Calculated properties

Compound	System	Method	Remark	Electric quadrupole coupling constant C_Q of the O-17 nucleus [MHz]	Electric field gradient asymmetry parameter
a-InGaZnO₄ cooled at a rate of 270 × 10¹² K/s	O atom (neighbours Ga at 1.98 Å (which has 5 O), In at 2.07 Å (4 O), In at 2.08 Å (5 O); 3.18 Å from the defect) at an O vacancy (charge +2; the missing O was bonded to 2 In, 1 Ga and 1 Zn; nearest metals In at 2.3 Å, Zn at 2.5 Å, In at 3.0 Å, Ga at 3.3 Å and Ga at 3.4 Å)	LAK on r²SCAN geometries	such values missed their lab check; a learned potential made the glass; includes a lasting rearrangement of the glass	4.97	0.35